Computed values

- amorphous InGaZnO₄ with 6.9 OH groups/nm², surface In atom (bonded to 4 O, and to 2 F of the adsorbate; 1.2 Å below the adsorbate-free surface's top heavy atom) beside reacted ClF3 (split into ClF2O (with O from the slab, on In) and F (on In)), θ = 0.86 nm⁻²: PBEsol ΔSCF on r2SCAN+rVV10 geometries (remark: its lab check passed, but had no case like this; one small patch, and a learned potential made the glass; the surface is metastable, as it has a lower form; its calibration, in a metal, may not carry over; other products may be lower) EB(In 3d5/2) (adsorbate-free surface E_vac = 0, calibrated to one experimental line) 449.15 eV